Computed values

Compound, Space group, System, Functional, Remark, Result
shorted capacitor of wurtzite Al0.67Sc0.33N (0001) on Ti-ended TiN(111) and under Al(111), -, "8 cation planes thick, ordered alloy with zigzag chains of the rarer cation, rock-salt TiN and fcc Al strained to fit the film, abrupt single-domain model, polarized away from the top interface", r2SCAN+rVV10, not checked against measurements; the bottom electrode is strained by up to 5.6%; an electrode reconstructed, out-of-plane electric field in the film (negative if it opposes the polarization) 3.9 MV/cm
Ba-substituted perovskite SrTiO3 (3 Ba on Sr sites per 4 formula units), -, "lowest arrangement found, (111) film at 0% biaxial strain, space group Pm", r2SCAN+rVV10, not checked against measurements; for one orientation of the dopants, largest displacement of O from its ideal site 0.05 Å
Co(0001) with 7.1 Cl per nm² on its terrace, -, "etch step *CoCl + *Cl → CoCl2(g) (the Co is an adatom, and takes Cl from the terrace), 0.84 nm² cell", RPBE//r2SCAN+rVV10, not checked against measurements, activation barrier 0.10 eV
"Al2O3(0001) (α phase, clean surface)", -, "ordered monolayer of the phosphonic acid C11H25O3P (R-PO(OH)2 → RPO3H* + H*, R = undecyl, H* on a surface anion), packing density 2.56 molecules/nm², 1 per supercell", rev-vdW-DF2, "this kind of calculation missed its lab check; protons moved, so the layer isn't quite the equation's product; includes a rearrangement of the surface", "monolayer thickness (from the uncoated surface's top atom to the molecules', not counting H) 10.1 Å"
"Cu2O(100) surface bearing 5.6 bridging OH groups per nm², representing the native oxide of copper", -, "reaction O-H* + Hf(MeCp)2Me(OMe) → O-Hf(MeCp)2(OMe)* + CH4 (Hf(MeCp)2Me(OMe) = methoxo(methyl)bis(methylcyclopentadienyl)hafnium), 1.43 nm² surface unit cell", r2SCAN+rVV10, -, length of the new Hf-O bond in the product 1.98 Å
"a 2-atom Ta cluster on Ru(0001), with a full layer of H in fcc hollows", -, "lowest form found, including any reaction with the surface", RPBE, "the same calculation in r2SCAN+rVV10 missed its lab check; it reacts with the surface, and a lower structure may well be missing", binding energy per atom against isolated adatoms (positive if bound) 0.73 eV; energy per atom relative to the bulk metal 0.93 eV; binding energy per atom against free atoms (positive if bound) 6.54 eV
"bond-breaking step MoO2Cl2* → MoO2Cl* + Cl* on chlorine-precovered molybdenum (110), 5.3 Cl nm⁻²", -, 1.12 nm² surface supercell, r2SCAN+rVV10//rev-vdW-DF2, "the same calculation in rev-vdW-DF2 missed its lab check on clean surfaces' barriers; the layer rearranges into a higher form than its reference, and a lower one may exist", "energy of the transition state relative to the gas-phase reactant -3.94 eV; energy of the transition state less that on the clean surface, both relative to the gas 1.10 eV"
interstitial H2 molecule in a-InGaO with In:Ga = 2:1, -, -, HISS, a learned potential made the glass; not checked against measurements, "standard deviation over sites beside voids of the lowest single-hop barrier (charge 0, from H2 to one H on metal and a hydroxyl) 0.26 eV; standard deviation over sites beside voids of the lowest single-hop barrier (charge 0, H2 moves to another place) 0.43 eV"
amorphous Ga-Zn-O with Ga:Zn = 2:1, -, "O atom (bonded to 2 Ga and 1 Zn; 3.04 Å from the defect) at interstitial H (charge -1; as H on metal; nearest metals Ga at 1.6 Å, Zn at 1.8 Å, Ga at 2.9 Å, Ga at 3.2 Å and Zn at 3.2 Å)", HSE06 on r2SCAN geometries, such values missed their lab check; a learned potential made the glass; usually not the lowest form at this charge; includes a lasting rearrangement of the glass, quadrupole coupling C_Q of ¹⁷O 5.11 MHz
β-silicon nitride, "P63/m, #176", "O at an interstitial site (O_i), charge +1, spin 1/2, about C1 symmetry, nucleus: N with 1 O at 1.30 Å and 2 Si at 1.80 Å, with the most spin", HSE06, -, net p spin on the atom (in its PAW sphere) 0.407 electrons
complexation reaction [MoO3(C2H3O2)(OH)]²⁻ + C2H4O2 = [MoO3(C2H3O2)2(H2O)]²⁻ in water, -, "ligand, in any protonation state: acetate", DLPNO-CCSD(T)/CBS//B3LYP-D4 plus ωB97M-V/SMD solvation with no outer waters, "not checked against measurements, and ωB97M-V/SMD's mean absolute error on binding constants is 8.1 log units", log10 of the equilibrium constant at 25 °C 2.7
gaseous LaCl2(OMe), -, name: dichloro(methoxo)lanthanum, binary-encounter-Bethe (BEB) theory on Hartree-Fock orbitals with an ωB97M-V threshold, not checked against measurements; Hartree-Fock's electronic state may differ from DFT's, total electron-impact ionization cross section at 100 eV 15.1 Å²; total electron-impact ionization cross section at 200 eV 12.0 Å²; total electron-impact ionization cross section at 500 eV 6.98 Å²; total electron-impact ionization cross section at 1000 eV 4.21 Å²
dissociation of adsorbed CH2C into adsorbed CHC and H on the Al/Ir-terminated IrAl(110) surface, -, -, harmonic transition-state theory on RPBE//rev-vdW-DF2, -, "log10 of the forward rate constant in s⁻¹ (200 °C) 2.6; log10 of the forward rate constant in s⁻¹ (300 °C) 4.5; log10 of the forward rate constant in s⁻¹ (400 °C) 5.8; log10 of the backward rate constant in s⁻¹ (300 °C, per site at unit coverages) 3.9"
bare wurtzite ZnO(10-10), -, "reaction WF6 → WF5* + F* (dissociative adsorption), 1.34 nm² cell", r2SCAN+rVV10, -, Bader charge of the reacting Zn atom at the transition state 1.29 e; Bader charge of the reacting O atom at the transition state -1.11 e; Bader charge of the reacting W atom at the transition state 3.39 e; Bader charge of the reacting F atom at the transition state -0.76 e
amorphous In-Ga-O with In:Ga = 1:1, -, "O atom (bonded to 1 In and 2 Ga; 3.45 Å from the defect) at an O vacancy (charge +2; the missing O was bonded to 1 In and 2 Ga; nearest metals Ga at 1.8 Å, In at 2.3 Å, Ga at 2.7 Å, Ga at 2.8 Å and In at 3.2 Å)", r2SCAN, such values missed their lab check; a learned potential made the glass; includes a lasting rearrangement of the glass, quadrupole coupling C_Q of ¹⁷O 5.31 MHz; field-gradient asymmetry η 0.37
bare (101)-oriented anatase TiO2 surface, -, "etch step Br2(g) → Br (on 1 O) + Br (on 1 Ti) (Br2 breaking its Br-Br bond), 1.16 nm² supercell", r2SCAN+rVV10, -, Br-Br distance at the transition state (a bond that the reaction breaks) 3.06 Å
rhombohedral potassium niobate, "R3m, #160", -, r2SCAN+rVV10 with PBEsol's Born charges and ε∞, "this method missed its lab check; the cell is polar, so this may be a frozen ferroelectric's response; one mode may be slightly unstable", static dielectric constant (at 0 K) 42.1
SO + O⁺ + 2e⁻ channel in the electron ionization of gas-phase SO2, -, -, PBE0-D3(BJ)//ωB97X-D3(BJ), not checked against measurements, thermochemical threshold energy at 0 K 19.14 eV
MnP-type nickel monosilicide, "Pnma, #62", "diffusion of the Ge_Ni-V_Ni complex, path: the lowest for long-range travel along one line", r2SCAN, not checked against measurements, migration barrier 2.31 eV
N(CH3)3 adsorbed on the Ni(111) surface, -, -, detailed balance with unit sticking on r2SCAN+rVV10//rev-vdW-DF2, the same calculation in rev-vdW-DF2 missed its lab check on binding energies, log10 of the desorption rate constant in s⁻¹ (200 °C) 4.0; log10 of the desorption rate constant in s⁻¹ (300 °C) 6.2; log10 of the desorption rate constant in s⁻¹ (400 °C) 7.7
layer of C adatoms on ScSi(010) with Sc/Si termination (c < a < b setting), -, 1.16 nm² surface supercell, optB88-vdW//rev-vdW-DF2, not checked against measurements; the surface itself rearranges; lies above a mixture of thinner and denser layers in rev-vdW-DF2, "mean formation energy per adsorbate (6.9 per nm², against CH4(g) and H2(g)) 2.09 eV; mean formation energy per adsorbate (8.6 per nm², against CH4(g) and H2(g)) 2.00 eV"
"hydroxylated monoclinic HfO2(-111), with 2.3 terminal OH and 2.3 bridging OH per nm²", -, "reaction O-H* + WF6 → O-WF5* + HF (first ligand exchange), 1.31 nm² cell", rev-vdW-DF2//r2SCAN+rVV10, not checked against measurements; includes a rearrangement after desorption; other bonds change too, desorption energy of the gaseous product -0.07 eV
isolated neutral Co–Rh atom pair, -, "lowest electronic state found, classical scattering, repulsive part of the potential, vs. center-of-mass energy", scalar-relativistic MP2, "not checked against measurements; less sure, as one determinant describes the pair poorly; far from CCSD(T), as second order isn't enough", momentum-transfer cross section (at 100 eV) 3.69 Å²; momentum-transfer cross section (at 300 eV) 2.41 Å²; momentum-transfer cross section (at 1000 eV) 1.38 Å²; momentum-transfer cross section (at 3000 eV) 0.750 Å²
gas-phase reaction CrO2Et2 → CrO2HEt + C2H4, -, -, transition-state theory on PBE0-D3(BJ)//ωB97M-V, not checked against measurements, log10 of the high-pressure rate constant in s⁻¹ (200 °C) -3.3; log10 of the high-pressure rate constant in s⁻¹ (300 °C) -0.4; log10 of the high-pressure rate constant in s⁻¹ (400 °C) 1.7
Ir(acac)(CO)* → Ir(CO)* + acac* on Ir(211), -, acac: acetylacetonate, optB88-vdW//rev-vdW-DF2, this method puts whole depositions too far uphill, reaction energy (each species adsorbed separately) -0.43 eV
"Ge(OH)3-SnH3 + CH3C(O)OOH reaction in water (Ge-Sn bond oxidation, cluster model of GeSn)", -, "reactants plus 3 explicit H2O, etchant conc. 1 M, multistep oxidative route", ωB97M-V/C-PCM//B3LYP-D4, this method missed its lab check, "Gibbs energy of the reactant complex relative to the separated reactants (25 °C) 21.6 kJ/mol; Gibbs energy of the first transition state relative to the separated reactants (Sn-O forms and Ge-Sn breaks, 25 °C) 81.3 kJ/mol; Gibbs energy of the intermediate relative to the separated reactants (with the bond broken and nothing in its place, 25 °C) 67.2 kJ/mol; Gibbs energy of the second transition state relative to the separated reactants (Ge-O forms, O-O breaks and H transfer, 25 °C) 89.4 kJ/mol; Gibbs energy of the product complex relative to the separated reactants (25 °C) -343.7 kJ/mol"
Cu_ad on the Al-terminated (110) surface of CuAl (C2/m), -, "ideally cut slab, termination of lowest surface energy, bulk cell with β = 125°", RPBE, the same calculation in r2SCAN missed its lab check on pure metals' adatoms; its lowest form is Cu on Al's site plus Al adatom; this ideal face wouldn't be stable in equilibrium, "migration barrier (along [1-10]) 0.60 eV; activation energy of diffusion, formation plus migration (along [1-10], stoichiometric crystal at 300 °C) 0.84 eV; saddle-point energy relative to the unreconstructed defect (along [1-10]) 0.54 eV"
180° ferroelectric domain wall lying in the (10-10) plane of wurtzite Al0.667Mg0.167Zr0.167N, -, "zigzag inversion domain boundary (IDB*), single random configuration of 216 sites", r2SCAN+rVV10, -, mean bond length of Al (inside a domain) 1.909 Å; mean bond length of Mg (inside a domain) 2.066 Å; mean bond length of Zr (inside a domain) 2.080 Å; mean bond length of Al (at the wall) 1.905 Å; mean bond length of Mg (at the wall) 2.069 Å; mean bond length of Zr (at the wall) 2.078 Å
bixbyite indium oxide, -, "complex of O-site N and In-site Si (NO–SiIn), charge +3, spin 1/2, on the In site with 6 O at a mean 2.19 Å, about C1 symmetry, nucleus: In with 6 O at 2.12 to 2.31 Å, 3.21 Å from the atom with the most spin", DD-PBE0 on HSE06 geometries, the isotropic part lacks core polarization, isotropic ¹¹⁵In hyperfine coupling a 73.6 MHz; axial ¹¹⁵In hyperfine coupling b (A∥ = a + 2b) 6.56 MHz
gas-phase electron-impact dissociative ionization e + InFBr → InBr⁺ + F + 2e, -, -, ωB97M-V//ωB97X-D3(BJ), not checked against measurements, thermochemical threshold energy at 0 K 11.98 eV
amorphous In-Ga-Zn oxide (In:Ga:Zn = 3:1:2), -, "In atom (bonded to 6 O; 3.43 Å from the defect) at interstitial H (charge -1; as H on metal; nearest metals Zn at 1.7 Å, In at 1.9 Å, Ga at 2.4 Å, Zn at 3.2 Å and In at 3.3 Å)", LAK on r2SCAN geometries, "such values missed their lab check, which had only other elements; a learned potential made the glass; usually not the lowest form at this charge", quadrupole coupling C_Q of ¹¹⁵In 171 MHz
wurtzite-type AlN with lithium substituted on 12.5% and phosphorus on 12.5% of the cation sites, -, "fully relaxed, single Al36Li6P6N48 SQS, single domain", r2SCAN, the same calculation in r2SCAN+rVV10 missed its lab check, "piezoelectric constant d33 7.4 pm/V; piezoelectric constant d31 -3.0 pm/V; piezoelectric constant d15 -3.1 pm/V; piezoelectric constant d33,f of a clamped film (along c) 5.33 pm/V"